DFT results

orthorhombic Ta3CP2 [Amm2, #38] was studied in r2SCAN+rVV10, where its N(E) within ~0.4 eV of E_F equals 0.338 states/eV per atom.
Within rev-vdW-DF2, cubic Ru4LaP12 [Im-3, #204] (ε_[001] = +1%, uniaxial) is found to have a N(E) within ~0.4 eV of E_F of 0.211 states/eV per atom.
orthorhombic FeMn3La4Si4 [Pmm2, #25] ((001) biaxial strain, ε_∥ = +3%, ε_⊥ = 0) was studied in DFT-PBEsol, where its N(E) within ~0.4 eV of E_F equals 0.959 states/eV per atom, its spin polarisation in the vicinity of the Fermi level equals -36.84 %, its largest on-site spin moment equals 1.774 Bohr magnetons, its strain-induced change in total energy equals 17.93 meV atom⁻¹ and its average of the two in-plane principal stresses (tension taken as positive) equals 4.630 GPa.
Within DFT-r2SCAN, Nb2MoRu9 [P4/mmm] (-4.5% biaxial strain in the (110) plane, other dimensions held) is found to have a N(E) within ~0.4 eV of E_F of 0.879 states/eV per atom, a strain-induced change in total energy of 152.4 meV atom⁻¹ and an average of the two in-plane principal stresses (tension taken as positive) of -41.43 GPa.
monoclinic SiMo4Ge7 [Pm, #6] (+3% biaxial strain parallel to (001)) was studied in DFT-PBEsol, where its N(E) within ~0.4 eV of E_F equals 0.165 states/eV per atom, its strain-induced change in total energy equals 28.66 meV atom⁻¹ and its average of the two in-plane principal stresses (tension taken as positive) equals 9.598 GPa.
Within PBE+D3(BJ), monoclinic Mo4S3Te5 [Pm, #6] (+1.5% biaxial strain parallel to (001)) is found to have a N(E) within ~0.4 eV of E_F of 0.384 states/eV per atom, a strain-induced change in total energy of 4.862 meV atom⁻¹ and an average of the two in-plane principal stresses (tension taken as positive) of 2.504 GPa.
monoclinic Bi4CrMo [C2, #5] (ε_[001] = +1%, uniaxial) was studied in DFT-PBEsol, where its N(E) within ~0.4 eV of E_F equals 0.814 states/eV per atom, its largest on-site spin moment equals 3.064 Bohr magnetons, its strain-induced change in total energy equals 0.651 meV atom⁻¹ and its uniaxial stress (tension positive) equals 0.911 GPa.
Within RPBE, rhombohedral Sn3CuAu2 [R-3c, #167] (pressure: 1.5 GPa) (remark: doubtful: the average over energy may be far from the value at the Fermi level itself, and can even change the other way) is found to have a N(E) within ~0.4 eV of E_F of 0.342 states/eV per atom.